Calculated properties

formula; symmetry; functional; electronic part of the relative permittivity at the r²SCAN level; experiment
Na3ScF6; P21/c; r²SCAN; 1.99; -
MgZrS3; R-3; r²SCAN; 7.19; -
TiGeO4; P2/c; r²SCAN; 5.50; -
InRh3Te2S3; P212121; r²SCAN; 23.42; -
BaYAgSe3; Cmcm; r²SCAN; 6.50; -
CuNa4Cl5; #12; r²SCAN; 2.59; -
GaZnHgAgSe4; #82; r²SCAN; 8.40; -
Al4In4NiMgF30; #2; r²SCAN; 2.28; -
MgZnO2; R-3m; r²SCAN; 3.69; -
sulvanite-type Cu3TaSe4; P-43m; r²SCAN; 6.57; -
GaGeSe; R-3m; r²SCAN; 8.41; -
elpasolite GaNaRb2F6; -; r²SCAN; 2.10; -
Al2MgCaLi2N4; #14; r²SCAN; 4.58; -
InAgSi2As4; #82; r²SCAN; 13.74; -
Si2BC2P; #36; r²SCAN; 7.87; -
K8Tl3Nb2O6F9; I4/mmm; r²SCAN; 3.01; -
Cs3SbO4; #59; r²SCAN; 2.91; -
Tm5RbS8; #12; r²SCAN; 4.99; -
Ga2Cu2Li4Cs4Se5S3; #5; r²SCAN; 4.63; -
VBeCsO4; #216; r²SCAN; 3.14; -
IrAsTe; #198; r²SCAN; 16.91; -
anorpiment (As2S3); P-1; r²SCAN; 6.23; As2S3 (phase not stated): electronic permittivity = 7.5
Bi8Ba8AtCl39; #3; r²SCAN; 3.31; -
GeNF; #164; r²SCAN; 3.40; -
Ga23Si2As12P11; #156; r²SCAN; 11.05; -
WAl2O6; #136; r²SCAN; 4.49; -
RuTeS; #14; r²SCAN; 16.47; -
Bi4O7; #2; r²SCAN; 5.84; -
TiMgCu2O4; #12; r²SCAN; 6.94; -
CaBAsO5; #14; r²SCAN; 3.03; -
cesium silver indium chloride double perovskite; -; r²SCAN; 3.44; -
LuAP perovskite; -; r²SCAN; 3.82; -